Simulation summary

Task: estimate the HSE06 result for Ir$_{Ti}$ in CdI2-type titanium(IV) telluride (1 out of 9) (remark: doubtful: it includes the strain energy of another functional's geometry).
Answer: substitution energy 1.58 eV

Q: What does r2SCAN give for In$_{Cd}$ in Cd$_{4}$HgSeTe$_{4}$ (I$\bar{4}$) (8.33% In doping)?
A: The lattice constant a is 10.28 Å, the lattice constant c is 6.502 Å, the mean distance from the doped site to its 4 nearest neighbours is 2.856 Å and the change in volume per atom is 1.329 %.

Q: What does WC give for Cl$_{Se}$ (site 1 of 2) in scandium sesquiselenide (C2/m) (1 out of 18) (remark: doubtful: it includes the strain energy of another functional's geometry)?
A: The substitution energy is -0.64 eV.

Q: What does PBEsol give for Ni$_{Zr}^{0}$ in Zr$_{4}$NiGa (I422) (24-atom supercell)?
A: The density of states within about 0.4 eV of the Fermi level is 1.086 states/eV per atom.

Task: estimate the r2SCAN result for P$_{Ru}^{0}$ (4-fold site) in ZrRu$_{6}$P$_{4}$ (P$\bar{6}$m2) (33-atom simulation cell, with respect to the elemental phases).
Answer: defect formation energy 3.10 eV

Q: What does SOGGA give for K$_{3}$LaBr$_{6}$(11$\bar{2}$0) surface (R$\bar{3}$) (4.1 Å slab)?
A: The electron affinity is 3.23 eV.

Q: What does r2SCAN+D3(BJ) give for R-diniobium pentoxide(010) surface (C2/m) (3.8 Å slab) (remark: doubtful: it includes the strain energy of another functional's geometry)?
A: The surface energy is 0.78 J/m2.

Q: What does AM05 give for the (11-20) surface of TiNbC (R3m) (4.6 Å film)?
A: The calculated band gap is 0.00 eV.

Q: What does r2SCAN give for Pt$_{Pd}$ in TaPd (P4/nmm) (1 out of 16)?
A: The density of states within about 0.4 eV of the Fermi level is 0.550 states/eV per atom.

Q: What does r2SCAN give for AgCu$_{3}$Ni$_{2}$Sn$_{2}$(11$\bar{2}$0) surface (R$\bar{3}$m) (8.6 Å slab)?
A: The calculated band gap is 0.00 eV.

Q: What does PBEsol+D3(BJ) give for ordered InSe$_{0.5}$S$_{0.5}$(110) surface (Pmn2$_{1}$) (3.8 Å slab)?
A: The ionization energy is 5.65 eV.

Task: estimate the HISS+SOC result for SrPbSe$_{2}$ (P4/mmm).
Answer: mean electron mass 0.08 m_e

Task: estimate the HSE06+D3(BJ) result for a two-dimensional crystal of PtSSe (P$\bar{3}$m1) (thickness of 2 layers).
Answer: calculated smallest direct gap 1.685 eV

Task: estimate the r2SCAN-L result for Te$_{Cd}^{0}$ (site 2 of 3) in PbCdSeTe (P1) (36-atom simulation cell, with respect to the elemental phases) (remark: doubtful: it includes the strain energy of another functional's geometry).
Answer: defect formation energy 1.68 eV

Q: What does PBEsol give for Fe$_{Mn}$ in CaMnF$_{6}$ (Fm$\bar{3}$m) (1 out of 4)?
A: The net spin moment of the cell is 13 μB and the largest spin moment on one atom is 3.287 μB.

Task: estimate the WC result for F substituting for O (5-fold site) in Rb2Sb2Al2O7 (P-3m1) (1 in 14).
Answer: net spin moment of the cell 1 μB and largest spin moment on one atom 0.596 μB

Q: What does PBEsol+DMFT give for a neutral Cu-on-Ru antisite in RuCuO4 (Pnc2) (24-atom cell)?
A: The largest lasting moment of a d shell in the paramagnet is 0.295 μB and the largest instantaneous moment of a d shell is 1.756 μB.

Q: What does SCAN give for V$_{Ru}^{0}$ (site 1 of 4) in Nb$_{2}$Ru$_{7}$Al$_{5}$ (P2/m) (28-atom simulation cell, with respect to the elemental phases) (remark: doubtful: it includes the strain energy of another functional's geometry)?
A: The defect formation energy is 2.08 eV.

Task: estimate the HSE06 result for Y6AlSb2 (P-62m).
Answer: calculated band gap 0.00 eV

Task: estimate the r2SCAN result for PbTe$_{2}$(100) surface (I4/mcm) (6.9 Å slab).
Answer: density of states within about 0.2 eV of the Fermi level 0.098 states/eV per atom

Q: What does r2SCAN give for YbNi$_{4}$P$_{2}$(001) surface (P4$_{2}$/mnm) (8.8 Å slab)?
A: The surface energy is 1.91 J/m2.

Q: What does r2SCAN give for VTe2H (R3m)?
A: The calculated band gap is 0.86 eV.

Task: estimate the r2SCAN+D3(BJ)-ATM result for Te$_{Se}$ in Ag$_{2}$CdSnSe$_{4}$ (I$\bar{4}$2m) (1 out of 20).
Answer: calculated gap between filled and empty levels 0.174 eV

Task: estimate the HISS result for a film with its surfaces parallel to the (010) planes of Bi$_{5}$Sb$_{7}$ (t$_{film}$ ≈ 13 Å, surface ∥ parent {11-20}_hex, P replacing the outermost Sb).
Answer: calculated smallest direct gap 0.683 eV

Task: estimate the HSE06+D3 result for a two-dimensional crystal of ZrSnS$_{4}$ (Cm) (thickness of 4 layers).
Answer: cleavage energy 0.24 J/m2

Task: estimate the HSE06 result for Cl$_{O}$ (2-fold site) in Ba$_{3}$CaGe$_{2}$O$_{8}$ (P$\bar{3}$m1) (1 out of 16).
Answer: calculated widest gap near the Fermi level 2.645 eV, calculated gap between filled and empty levels 1.757 eV, net spin moment of the cell 1 μB and largest spin moment on one atom 0.307 μB

Q: What does r2SCAN give for SnBi$_{2}$As (C2/m)?
A: The calculated band gap is 0.00 eV.

Task: estimate the PBEsol result for MnNi$_{3}$(0001) surface (P6$_{3}$/mmc) (4.0 Å slab).
Answer: largest spin moment on one atom 3.554 μB

Q: What does r2SCAN give for Ba$_{3}$Mg$_{2}$In$_{7}$ (R$\bar{3}$m)?
A: The lattice constant a is 6.456 Å, the lattice constant c is 29.44 Å, the density is 5.927 g/cm³, the mean distance to the nearest neighbour is 3.186 Å and the shortest distance between two atoms is 2.995 Å.

Q: What does N12 give for ordered Hf$_{0.5}$Zr$_{0.5}$Ge (Pmc2$_{1}$)?
A: The density of states within about 0.4 eV of the Fermi level is 0.314 states/eV per atom.

Task: estimate the HSE06 result for Ti$_{In}$ (site 2 of 2) in monoclinic indium orthovanadate (C2/m) (1 out of 4).
Answer: substitution energy -3.77 eV

Q: What does PET-OMAD-S (machine-learned potential) give for SrAu$_{3}$(10$\bar{1}$0) surface (R$\bar{3}$m) (12.1 Å slab)?
A: The surface energy is 0.83 J/m2.